According to PBEsol on HSE06 geometries, Cu on Al's site in α-Al2O3 (R-3c) (charge +1, spin 1/2, about C1 symmetry, nucleus: Al with 6 O at 1.84 to 1.96 Å, 2.81 Å from the atom with the most spin) (remark: the isotropic part lacks core polarization) has an isotropic ²⁷Al hyperfine coupling a of -6.84 MHz and an axial ²⁷Al hyperfine coupling b (A∥ = a + 2b) of 0.45 MHz.
At the r2SCAN on HSE06 geometries level, a C_N center in aluminum nitride (AlN) (charge +2, spin 1/2, about Cs symmetry, nucleus: Al with 3 N at 1.81 Å and 1 C at 2.00 Å, 2.0 Å from the atom with the most spin) (remark: this charge is never the stable one; the ground state is unsure; the isotropic part lacks core polarization) shows an isotropic ²⁷Al hyperfine coupling a of -12.5 MHz and an axial ²⁷Al hyperfine coupling b (A∥ = a + 2b) of 0.85 MHz.